compound & space group & system & theory & remark & result \\
\hline
copper & Fm-3m & substitutional-interstitial Mn-O pair (Mn on the Cu site), supercell of 108 sites, pair distance 4.07 Å, 1 shared host neighbour, O with 6 neighbouring Cu & DFT (r2SCAN) & - & Mn magnetic moment 3.92 Bohr magnetons; O magnetic moment 0.00 Bohr magnetons \\
copper dialuminide & I4/mcm & substitutional-interstitial Mn-N pair (Mn on the Cu site), θ-phase, 96 lattice sites per supercell, pair distance 5.69 Å, sharing no host neighbours, N sitting next to 4 Al atoms & DFT (r2SCAN) & the functionals find different magnetic states & Mn magnetic moment 2.80 Bohr magnetons; N magnetic moment 0.00 Bohr magnetons \\
molybdenum monocarbide & P-6m2 & manganese diffusion via vacancies, Mo-site substitutional–vacancy pair, vacancy also on the Mo site & RPBE on r²SCAN geometries & - & μ(Mn) at the transition state 1.30 Bohr magnetons \\
niobium monocarbide & Fm-3m & interstitial manganese (Mn$_{i}$) & PBEsol on r²SCAN geometries & - & Mn magnetic moment 0 Bohr magnetons \\
niobium & Im-3m & Mn$_{i}$ diffusion & optB86b-vdW on r²SCAN geometries & - & μ(Mn) at the transition state 0 Bohr magnetons \\
rhenium & P6$_3$/mmc & manganese diffusion via vacancies, Re-site substitutional–vacancy pair, vacancy also on the Re site & RPBE on r²SCAN geometries & - & magnetic moment of Mn in the lowest-energy state 2.14 Bohr magnetons \\
molybdenum disilicide & I4/mmm & Mn$_{i}$ diffusion & optB86b-vdW on r²SCAN geometries & - & μ(Mn) at the transition state 1.55 Bohr magnetons \\
rhodium metal & Fm-3m & pair of substitutional manganese atoms on the Rh sublattice, supercell of 108 sites, antiferromagnetically aligned pair, relaxed distance 2.71 Å, unrelaxed 2.69 Å, 4 shared host neighbours & DFT (r2SCAN) & this functional magnetizes the host in some of these cells, perhaps spuriously & Mn magnetic moment 3.72 Bohr magnetons \\